Relaxed structures from a DFT study of a free-standing 1.19 nm thick (111) film of Ag (Fm-3m); 5 atomic layers, with 6.9 O atoms/nm² adsorbed in an ordered layer on the top face

They can include metastable forms, forms that only their symmetry keeps from distorting, and reference structures, such as a clean host or a free molecule. Many lattices were held, and may come from another functional.

A film (10 Ag and 1 O atoms), relaxed in PBEsol:
11
Lattice="4.3541 2.5138 0 -1.4514 2.5138 0 0 0 24.5" pbc="T T F"
Ag 1.394 0.805 7.683
Ag 2.848 3.32 7.697
Ag 1.371 2.468 9.984
Ag 4.282 2.472 10
Ag -0.121 1.606 12.326
Ag 1.324 4.115 12.288
Ag 2.724 3.249 14.594
Ag -0.143 3.268 14.638
Ag 2.656 4.885 16.872
Ag 1.394 2.48 17.065
O 1.192 0.688 18.105

A film (10 Ag and 1 O atoms), relaxed in PBEsol:
11
Lattice="4.3541 2.5138 0 -1.4514 2.5138 0 0 0 24.5" pbc="T T F"
Ag 0.025 3.344 7.688
Ag 2.929 3.346 7.684
Ag 1.467 2.483 9.983
Ag 2.916 4.995 9.986
Ag -0.014 1.603 12.3
Ag 1.425 4.109 12.3
Ag -0.035 3.248 14.624
Ag 2.857 3.244 14.587
Ag 2.916 4.941 16.865
Ag 1.292 2.327 16.982
O 1.451 4.093 18.059

A film (10 Ag and 1 O atoms), relaxed in PBEsol:
11
Lattice="4.3541 2.5138 0 -1.4514 2.5138 0 0 0 24.5" pbc="T T F"
Ag 1.472 0.85 7.627
Ag 2.924 3.364 7.621
Ag 0.018 0.01 9.925
Ag 1.472 2.526 9.922
Ag 0.01 1.681 12.238
Ag 2.9 1.674 12.237
Ag 2.894 3.347 14.526
Ag 1.453 0.839 14.565
Ag 0.053 0.03 16.801
Ag 1.33 2.444 16.929
O 2.943 1.699 18

A film (10 Ag and 1 O atoms), relaxed in r2SCAN:
11
Lattice="4.3541 2.5138 0 -1.4514 2.5138 0 0 0 24.5" pbc="T T F"
Ag 1.471 0.849 7.501
Ag 2.924 3.364 7.491
Ag 0.015 0.009 9.859
Ag 1.469 2.524 9.855
Ag 0.011 1.682 12.225
Ag 2.901 1.675 12.226
Ag 1.454 0.839 14.615
Ag 2.897 3.348 14.561
Ag 0.054 0.031 16.901
Ag 1.326 2.441 17.037
O 2.947 1.701 18.119

A film (10 Ag and 1 O atoms, net moment 0.6 μB), relaxed in r2SCAN:
11
Lattice="4.3541 2.5138 0 -1.4514 2.5138 0 0 0 24.5" pbc="T T F"
Ag 1.472 0.85 7.501
Ag 2.923 3.363 7.489
Ag 0.014 0.008 9.856
Ag 1.469 2.524 9.855
Ag 0.01 1.682 12.224
Ag 2.901 1.675 12.226
Ag 1.454 0.839 14.614
Ag 2.896 3.348 14.562
Ag 0.046 0.027 16.891
Ag 1.335 2.447 17.025
O 2.949 1.702 18.146

A film (10 Ag and 1 O atoms), relaxed in PBEsol:
11
Lattice="4.3541 2.5138 0 -1.4514 2.5138 0 0 0 24.5" pbc="T T F"
Ag 1.464 0.848 7.599
Ag 2.917 3.362 7.611
Ag 0.024 0.016 9.917
Ag 1.466 2.525 9.903
Ag 0.014 1.687 12.248
Ag 2.911 1.683 12.208
Ag 2.885 3.344 14.519
Ag 1.472 0.852 14.56
Ag 4.28 2.473 16.793
Ag 1.565 2.582 16.997
O 1.361 0.788 18.034

A film (10 Ag and 1 O atoms), relaxed in r2SCAN:
11
Lattice="4.3541 2.5138 0 -1.4514 2.5138 0 0 0 24.5" pbc="T T F"
Ag 1.469 0.851 7.482
Ag 2.922 3.365 7.494
Ag 1.465 2.524 9.844
Ag 0.02 0.014 9.855
Ag 0.009 1.684 12.234
Ag 2.91 1.682 12.2
Ag 1.464 0.847 14.593
Ag 2.885 3.344 14.564
Ag 4.28 2.474 16.893
Ag 1.57 2.585 17.089
O 1.367 0.792 18.142

A film (10 Ag and 1 O atoms, net moment 0.6 μB), relaxed in r2SCAN:
11
Lattice="4.3541 2.5138 0 -1.4514 2.5138 0 0 0 24.5" pbc="T T F"
Ag 1.469 0.851 7.479
Ag 2.922 3.366 7.495
Ag 1.464 2.523 9.842
Ag 0.02 0.014 9.854
Ag 0.008 1.683 12.234
Ag 2.908 1.681 12.2
Ag 1.464 0.848 14.592
Ag 2.884 3.343 14.568
Ag 4.293 2.481 16.888
Ag 1.558 2.578 17.064
O 1.37 0.794 18.175
